- Ga2CaO4 (space group P21/c), Ga self-interstitial (Ga(i)), in the growth that favours it most: r²SCAN with HSE06 band edges (remark: further charges may be stable) formation energy ΔEf with the Fermi level at the center of the bandgap 0.06 eV